Computed values

We ran r²SCAN on the (110) Rb₂ClBr surface (P4/mmm) (11.6 Å film) and found that its ionization energy is 5.7 eV.
We ran HSE06@PBE on a (11-20) slab of yttrium monoaluminate (YAlO₃) (R-3c) (8.0 Å film) and found that its ionization energy is 7.7 eV.